1. Zn on Al's site near the interface of amorphous Al2O3 on amorphous InGa3Zn2O8, 0.2 Å into the amorphous InGa3Zn2O8 from interface 1, at a site bonded to 5 O: HISS (remark: one site in one model; a metastable level in HSE06; the same calculation in HSE06 missed its lab check) (0/-1) charge transition level above the a-InGa₃Zn₂O₈ VBM 1.19 eV
2. amorphous In-Ga oxide (In:Ga = 2:1), O atom (neighbours Ga at 1.84 Å (which has 3 O), In at 2.09 Å (5 O), In at 2.13 Å (6 O); 3.39 Å from the defect) at an O vacancy holding one H (charge -1; as H on metal; the missing O was bonded to 2 In and 2 Ga; nearest metals In at 1.9 Å, Ga at 1.9 Å, Ga at 2.1 Å, In at 2.6 Å and Ga at 3.5 Å): LAK ΔSCF on r2SCAN geometries (remark: not checked against measurements; a learned potential made the glass; metals trap two of the electrons, and in HSE06 such forms are almost never as stable as charge +1; without the cell's charged background, about 0.2 eV higher per unit of positive charge) O 1s binding energy relative to the average for oxygen in the defect-free film -0.03 eV
3. calcium-doped ZnS, hexagonal BN-like polymorph with planarity enforced, 16.7% cation-site doping, zero stress, one Zn₄₀Ca₈S₄₈ special quasirandom structure (SQS): r2SCAN+rVV10 (remark: not checked against measurements) ΔE vs. wurtzite (B4) 238.6 meV per formula unit
4. Si-doped InAlP₂ (P-4m2, 6.25% of Al sites substituted, 6.8×10²⁰ cm⁻³), ordered alloy, periodic dopants in charge state q = 0, undoped lattice parameters from r2SCAN, w/o SOC: TASK on r2SCAN geometries (remark: the same calculation in HSE06 missed its lab check) electron optical mass (pristine host, rigid-band model, same carrier concentration) 0.470 m₀, unscreened free-carrier plasma energy from rigid filling of the undoped host's conduction bands to the same electron concentration 1.41 eV
5. monoclinic ZrO₂, defect pair of a silicon dopant on a zirconium site and a titanium dopant on a zirconium site (SiZr–TiZr), charge +1, spin 1/2, about C1 symmetry, nucleus: Zr with 7 O at 2.04 to 2.27 Å, 2.24 Å from the atom with the most spin: DFT-HSE06 (remark: a lower, rearranged state exists; the isotropic part is numerically unsure by about 3 MHz; the isotropic part lacks core polarization) ⁹¹Zr hyperfine interaction tensor eigenvalue closest to zero 5.58 MHz, ⁹¹Zr principal hyperfine coupling constant of intermediate magnitude 6.04 MHz, largest-magnitude principal value of the ⁹¹Zr hyperfine tensor 6.69 MHz
6. clean Si(100)-p(2×2) with asymmetric dimers, etch step CF3I(g) → CF3 (on 1 Si) + I (on 1 Si) (CF3I breaking its C-I bond), 1.18 nm² slab model: r2SCAN+rVV10 (remark: so low a frequency is only rough) lower bound for the imaginary wavenumber at the transition state 117 cm^-1
7. ZrC (Fm3̄m, no. 225), iridium diffusion by exchange with a vacancy, Zr-site substitutional–vacancy pair, vacancy also on the Zr site: PBEsol on r2SCAN geometries (remark: not checked against measurements; a lower path may be missing; activation energies built on it missed their lab check) migration energy for three-dimensional diffusion 5.91 eV, highest saddle-point energy for solute jumps, relative to the most stable solute–vacancy pair 5.76 eV
8. ordered Ga₀.₈₇₅Al₀.₁₂₅As (F4̄3m, no. 216), strontium dopant on a gallium site (SrGa), ordered alloy, 24g, 4 As first neighbours averaging 2.46 Å, elemental-reservoir limit with zero chemical potential offsets: rev-vdW-DF2 with HSE06 band edges (remark: not converged with the cell's size; not checked against measurements) defect formation enthalpy with the Fermi energy at midgap 1.02 eV, favoured charge state with the Fermi energy at the middle of the band gap -1 e
9. adsorbate-free Ni (111) facet, surface Ni atom (bonded to H and 9 Ni; level with the adsorbate-free surface's top heavy atom; one of 2 alike) beside reacted EtSH (split into C2H5S (on Ni) and H (on Ni)), 1.20 nm⁻² coverage: r2SCAN ΔSCF on r2SCAN+rVV10 geometries (remark: its lab check passed, but had no case like this; its calibration, in a metal, may not carry over; other products may be lower; about the mean of a spin-split line) Ni 2p3/2 binding energy (referenced to the Fermi level, calibrated to one measured line) 851.95 eV
10. reaction SiH₃Cl* → SiH₂Cl* + H* on Ni-terminated δ-Ni₂Si(100) (axes b < a < c) precovered with 13.4 Si per nm², lateral cell area: 1.05 nm²: rev-vdW-DF2 (remark: this method missed its lab check on clean surfaces' barriers; the surface itself rearranges; it binds differently on the clean surface) difference in gas-referenced transition-state energy between the covered and clean surfaces (covered − clean) 1.97 eV
11. low-density a-InGaZnO₄ (ρ = 5.53 g/cm³), O atom (neighbours Ga at 1.81 Å (which has 4 O), In at 2.09 Å (5 O), In at 2.15 Å (5 O), Zn at 2.37 Å (5 O)), quenched structure 8, no defects, broadening of 1 eV, energy axis shifted so the ZnO peak matches experiment: r2SCAN with a full core hole (remark: not checked against measurements; a learned potential made the glass) peak absorption cross section at the oxygen K edge (1st peak out of 2) 0.84 Mb, maximum cross-section σ_max of O K-edge absorption peak 2 of 2 1.01 Mb
12. water-solvated [Hf(C₅H₇O₂)₂(OH)₂(H₂O)] complex, pentagonal bipyramidal, singlet, ligand bound by 4 carbonyl O; ligand, in any protonation state: acetylacetonate: ωB97M-V/SMD//B3LYP-D4 with no outer waters IAO partial charge of Hf 1.68 e, mean intrinsic atomic orbital charge per acetylacetonate ligand -0.42 e, average IAO charge per hydroxide ligand -0.51 e, IAO fragment charge of coordinated H2O 0.18 e, IAO charge on the most positive H 0.432 e
13. hydroxylated α-Al2O3(0001), with 15.3 bridging OH per nm², reaction O-H* + O-In(OH)2* → (O)2In(OH)* + H2O (condensation; following O-H* + InMe3 → O-InMe2* + CH4 and then O-InMe2* + H2O → O-InMe(OH)* + CH4 and then O-InMe(OH)* + H2O → O-In(OH)2* + CH4; the grafted In is bonded to one O and two OH of the surface), 1.37 nm² cell: transition-state theory on rev-vdW-DF2//r2SCAN+rVV10 (remark: not checked against measurements; the products lie above the transition state) lg(k/s⁻¹) for passage through the transition state at 100 °C 4.3, lg(k/s⁻¹) for passage through the transition state at 200 °C 6.1, lg(k/s⁻¹) for passage through the transition state at 300 °C 7.3, lg(k/s⁻¹) for passage through the transition state at 400 °C 8.1
14. wurtzite GaN (P63mc), interstitial F next to interstitial H, net spin 0 μB at charge +2 and 1 μB at charge +1: DFT-HSE06 (remark: the same atoms are lower as another defect; it has rearranged away from the named sites; one vibration describes it poorly; such barriers missed their lab check, and real ones can be far lower) classical hole trapping barrier from configuration-coordinate potential energy curves, defect charge +1 before capture 0.64 eV
15. wurtzite ZnO (P63mc), In on Zn's site next to N on O's site, charge +1, spin 1/2, about C1 symmetry, nucleus: N with 3 Zn at 1.98 to 2.12 Å and 1 In at 2.07 Å, part of the defect and with the most spin: DD-PBE0 on HSE06 geometries isotropic part of the nitrogen-14 hyperfine tensor 18.0 MHz, dipolar hyperfine coupling T of ¹⁴N (A∥ = A_iso + 2T) 31.9 MHz, C_Q(¹⁴N) 5.21 MHz, site spin magnetisation (Voronoi-cell integration) 0.694 electrons
16. surface reaction HCOOH_ads → COOH_ads + H_ads on Mo(110) with 3.6 × 10¹⁴ cm⁻² of preadsorbed PF₃, lateral cell area: 1.12 nm²: RPBE//rev-vdW-DF2 activation energy (E_a) relative to the adsorbed reactant state 0.22 eV, E_a,rev (from separately adsorbed products) 0.93 eV, difference in gas-referenced transition-state energy between the covered and clean surfaces (covered − clean) -0.06 eV
17. atomic Cl on Co/Si-terminated CoSi(100) precovered with 1.9 cyclopentadienyl (Cp) groups per nm², lateral cell area: 1.56 nm²: rev-vdW-DF2 shortest Cl–Co bond length between adsorbate and surface 2.22 angstrom
18. vitreous Hf₂Si₂O₅N₂, reaction Si-O + H2 → Si-H + H-O of one molecule with one Si-O bond, scission of a representative 1.63 Å bond, with 1 O and 3 N around the attacked silicon and 2 Si subtending 132° at the leaving oxygen: PBE0-D3(BJ) on r2SCAN+rVV10 geometries (remark: a learned potential made the glass) calculated supercell bandgap at the Γ point prior to insertion of the molecule 4.85 eV, calculated band gap E_g of the simulation cell (Γ point, pre-reactive complex) 4.89 eV
19. surface reaction SiH₃CH₃* → SiH₂CH₃* + H* over MnP-structured RhSi(011), Si-terminated, axes b < a < c, with a preadsorbed Rh density of 20.2 per nm², lateral cell area: 1.58 nm²: r2SCAN+rVV10//rev-vdW-DF2 (remark: the same calculation in rev-vdW-DF2 missed its lab check on clean surfaces' barriers; the saddle has no imaginary mode on a rigid slab; the saddle is mainly another motion than the bond's breaking; further bonds break past the saddle) E_a,rev (from separately adsorbed products) 2.34 eV, E_a,app (from the gas-phase reactant) -1.47 eV
20. elementary step CH₃OH* → CH₂OH* + H* on Ru(101̄5) precovered with 1.8 cyclopentadienyl groups per nm², lateral cell area: 1.69 nm²: rev-vdW-DF2 (remark: this method missed its lab check on clean surfaces' barriers; the barrier may be too high, as the path starts above the reactants' lowest state; any barrier to entering the layer is left out) E_a,app (from the gas-phase reactant) -0.13 eV
21. added argon atom in amorphous Ta₃₆Si₁₄N₅₀, in one cell, at the highest saddle of the easiest endless path, with nearby atoms N 2.45, N 2.46, Ta 2.52, N 2.54, N 2.56, Ta 2.58, Ta 2.64, Ta 3.09 Å away: DFT-r2SCAN (remark: a learned potential made the glass) AIM charge of Ar -0.09 e, est. partial vol. of Ar 25.3 Å³, max. host atom displacement (Ta moves most) 1.30 angstrom
22. amorphous phase of In-Ga-Zn-O with 5:1:6 cation stoichiometry, O atom (bonded to 1 In, 1 Ga and 1 Zn at 1.83 to 2.09 Å), defect-free quenched configuration #5: HSE06 on r2SCAN geometries (remark: such values missed their lab check; a learned potential made the glass) ¹⁷O quadrupole coupling constant (C_Q) 4.94 MHz
23. reaction Sc(MeCp)3* → Sc(cyclo[C(CH2)CHCHCHCH])(MeCp)2* + H* on Sc/Si-terminated ScSi(010) (axes c < a < b): RPBE//rev-vdW-DF2 (remark: this method puts whole depositions too far uphill; an adsorbed state has a lower form, perhaps behind a barrier; an adsorbate's ring lies on the surface, and has nearly left its metal) reaction energy with each species adsorbed separately -0.58 eV
24. gaseous NBr3, name: nitrogen tribromide: binary-encounter-Bethe (BEB) theory on G0W0 levels//ωB97X-D3(BJ) (remark: not checked against measurements) electron energy at which the ionization cross section peaks 64 eV
25. OH-terminated amorphous SiO₂ (4.1 OH nm⁻²), etch step (*O)SiF3 + HF(g) + MeOH(g) → *OH + CH3OH(g) + SiF4(g) (HF breaking the last Si-O back bond, with MeOH as the proton's relay; once the site has reacted with 2 HF), Si site with initial Si-F bond lengths of 1.56, 1.57 and 1.57 Å and Si-O of 1.60 Å, cleavage of the 1.60 Å bond, 1.45 nm² surface cell: HSE06-D3(BJ)//r2SCAN+rVV10 (remark: r2SCAN+rVV10 missed its lab check on barriers; a higher saddle may lie on the way; a lower path may exist; one patch of a glass that a learned potential made; one site of one small amorphous model; the saddle covers only a later part of the step; the surface is metastable, as it has a lower form) E_a from the start of the path 0.87 eV, saddle-point energy relative to the separated-reactant asymptote -0.40 eV
26. self-supported h-BN sheet one atomic layer thick, one impact of a neutral 5 eV F atom, incident along the normal, on a line that passes 0.71 Å from B at the top and 0.73 Å from N at the top, slab at 0 K, at the moment of the greatest force on the projectile: r2SCAN molecular dynamics (remark: one trajectory, not a mean) total force on the impinging particle 16.9 eV/Å, distance r from the incident particle to the nearest B atom 1.23 angstrom, projectile position along the inward surface normal, with the highest host atom as zero -1.13 angstrom, projectile KE 0.70 eV
27. amorphous phase of In-Ga-Zn-O with 3:2:1 cation stoichiometry, O atom (bonded to 2 In, 1 Ga and 1 Zn at 1.93 to 2.27 Å), defect-free quenched configuration #7: HSE06 on r2SCAN geometries (remark: such values missed their lab check; a learned potential made the glass) ¹⁷O quadrupole coupling constant (C_Q) 3.36 MHz
28. metathesis reaction Ti(C₂H₅)Cl₃ + Zn(C₂H₅)₂ → Ti(C₂H₅)₂Cl₂ + Zn(C₂H₅)Cl in the gas phase: transition-state theory with Eckart tunneling on PW6B95-D3(BJ)//ωB97X-D3(BJ) (remark: not checked against measurements; a lower saddle may exist; overstated, as the saddle lies below the reactants) log₁₀ of the second-order rate constant (cm³ molecule⁻¹ s⁻¹) in the infinite-pressure limit at 100 °C -16.6, log₁₀ of the second-order rate constant (cm³ molecule⁻¹ s⁻¹) in the infinite-pressure limit at 200 °C -16.6, log₁₀ of the second-order rate constant (cm³ molecule⁻¹ s⁻¹) in the infinite-pressure limit at 300 °C -16.6, log₁₀ of the second-order rate constant (cm³ molecule⁻¹ s⁻¹) in the infinite-pressure limit at 400 °C -16.6
29. Ge(111), each top Ge atom capped by one H, after adsorption of 3.2 H nm⁻², A = 1.25 nm² per surface cell: r2SCAN+rVV10 (remark: a rebuilt layer, which a real surface needn't reach) number of broken back bonds per cell 3
30. N-covered Rh(111) at a coverage of 16.1 N atoms/nm², starting from the clean surface, reaction NH3(g) → N(surface) + 3/2 H2(g), A = 0.75 nm² per surface cell: RPBE//r2SCAN+rVV10 (remark: r2SCAN+rVV10 missed its lab check; a rebuilt layer, which a real surface needn't reach; r2SCAN+rVV10's magnetism here may be an artefact) ΔE_r averaged over coverage from 0 to this value 1.72 eV
31. R3m InGaZnO₄ with W substituted for 4% of the Ga atoms (4.9×10²⁰ cm⁻³), Ga and Zn on distinct layers, neutral supercell dopants, host r2SCAN lattice constants, 3m site symmetry, SOC neglected: LAK on r2SCAN geometries (remark: not checked against measurements; another form is close in energy, and other methods may prefer it) W contribution to the conduction band minimum 0.5 %, minority-minus-majority spin splitting of the conduction band minimum (CBM) 0.013 eV
32. iridium interstitial in amorphous Zr₂Al₂O₇, +3 charge state, Fermi level at the middle of the gap, averaged over supercells using the most stable site in each: r2SCAN+rVV10 on r2SCAN geometries (remark: not checked against measurements; a learned potential made the glass) solution energy relative to bulk Ir 4.04 eV, solution energy referenced to the isolated Ir atom -3.54 eV